{"compound": "Ni2La2GeSi", "space_group": "P-6m2", "system": "neutral Va_Ni center (next to 3 Ge), 24-atom supercell", "method": "HSE", "density of states within about 0.4 eV of the Fermi level [states/eV per atom]": 0.578}
{"compound": "SnGe5Se3Te3", "space_group": "Cm", "method": "MACE-MPA-0 (machine-learned potential)", "shear modulus (Hill average) [GPa]": 13.02, "Young's modulus (Hill average) [GPa]": 33.60, "Poisson's ratio (Hill average)": 0.290}
{"compound": "Al4PdSi", "space_group": "I41/amd", "system": "(1 1 0)-oriented surface, film 6.3 angstroms in thickness", "method": "TM", "density of states within about 0.2 eV of the Fermi level [states/eV per atom]": 0.360}
{"compound": "Mo4S5Se2Te", "space_group": "Pm", "system": "ultrathin sheet, 3-layer stack", "method": "PET-MAD-S 1.6+D3(BJ) (machine-learned potential)", "cleavage energy [J/m²]": 0.45}
{"compound": "Pd3W", "space_group": "Pmmn", "system": "(1 0 0)-oriented surface, film 4.5 angstroms in thickness", "method": "HSE", "computed band gap [eV]": 0.00}
{"compound": "ZrS2Br2", "system": "neutral S_Br center in a sheet, 30-atom supercell", "method": "GGA-PBEsol", "remark": "doubtful", "electron affinity [eV]": 5.78}
{"compound": "CsCuBr3", "space_group": "I4/mmm", "system": "(100) surface, 3.7 Å film", "method": "GGA-PBEsol", "surface energy [J/m²]": 0.19}
{"compound": "AlZnCoRh", "space_group": "F-43m", "system": "(1 1 0)-oriented surface, film 8.2 angstroms in thickness", "method": "GGA-PBEsol", "net moment [μB per atom]": 0.16}
{"compound": "NiCoY2B2N2", "space_group": "P-4m2", "system": "Zn_Co center, 1/4 substitution", "method": "r2SCAN+rVV10", "density of states within about 0.4 eV of the Fermi level [states/eV per atom]": 0.340}
{"compound": "PtIr5", "space_group": "Cmmm", "system": "(0 1 0)-oriented surface, film 11.6 angstroms in thickness", "method": "HSEsol", "remark": "doubtful: it includes the strain energy of another functional's geometry", "surface energy [J/m²]": 3.92}
{"compound": "ZrHf3S7Se", "space_group": "P3m1", "system": "I_S center (site 1 of 7), 1/28 substitution", "method": "r²SCAN", "remark": "doubtful: it includes the strain energy of another functional's geometry", "substitution energy [eV]": 0.90}
{"compound": "Rb3GaF6", "space_group": "P-1", "method": "DD-r2SCANH", "computed widest gap near the Fermi level [eV]": 11.94, "computed gap between filled and empty levels [eV]": 11.94}
{"compound": "SnSi2GeSe8", "space_group": "C2", "method": "HSE", "shear modulus (Hill average) [GPa]": 12.59, "Young's modulus (Hill average) [GPa]": 30.73, "energy of mixing from SnGe3Se8 and SnSi3Se8 in the C2 structure [meV/atom]": -5.058, "Poisson's ratio (Hill average)": 0.220, "longitudinal speed of sound in a polycrystal [km/s]": 2.885, "transverse speed of sound in a polycrystal [km/s]": 1.728}
{"compound": "scheelite-type VScO4", "space_group": "I41/a", "system": "Bi_Sc center, 1/8 substitution", "method": "LDA", "remark": "doubtful: it includes the strain energy of another functional's geometry", "substitution energy [eV]": 6.65}
{"compound": "GaIn2P2As", "space_group": "I-4m2", "system": "(1 0 0)-oriented surface, film 8.2 angstroms in thickness", "method": "MVS", "ionization potential [eV]": 5.58}
{"compound": "Ge4Sn4SeSTe6", "space_group": "I4mm", "method": "PET-OMat-S (machine-learned potential)", "volume [Å³ per atom]": 29.0}
{"compound": "VTi3GeSi7", "space_group": "P2", "system": "neutral Va_Ti center (next to 2 Ge, 8 Si and 4 Ti), 36-atom supercell", "method": "HSE", "density of states within about 0.4 eV of the Fermi level [states/eV per atom]": 0.318}
{"compound": "MgZn3Se3Te", "space_group": "P3m1", "system": "Bi substituting for Te, 1 in 4", "method": "HSE", "remark": "doubtful: it includes the strain energy of another functional's geometry", "substitution energy [eV]": 2.18}
{"compound": "WV5Ta4C5", "space_group": "P3m1", "system": "B_C center (site 1 of 5), 5% B doping", "method": "GGA-PBEsol", "density of states within about 0.4 eV of the Fermi level [states/eV per atom]": 0.481}
{"compound": "TiP2O6F2", "space_group": "P-3m1", "system": "ultrathin sheet, 1-layer slab", "method": "rVV10", "electron affinity [eV]": 5.64}
{"compound": "Tl2MgSiTe4", "space_group": "I-42m", "system": "(1 0 0)-oriented surface, film 16.7 angstroms in thickness", "method": "r2SCAN+SOC", "computed smallest direct gap [eV]": 0.938}
{"compound": "TiNb2SiC4", "space_group": "P3m1", "method": "AM05", "density of states within about 0.4 eV of the Fermi level [states/eV per atom]": 0.452}
{"compound": "Mo3TiS2Te6", "space_group": "P3m1", "system": "Bi_Te center (site 1 of 6), 1/24 substitution", "method": "OFR2", "remark": "doubtful: it includes the strain energy of another functional's geometry", "substitution energy [eV]": 0.91}
{"compound": "NbTa4CN4", "space_group": "P3m1", "system": "neutral Va_Ta center (site 2 of 4), 40-atom supercell", "method": "vdW-DF-cx", "density of states within about 0.4 eV of the Fermi level [states/eV per atom]": 0.356}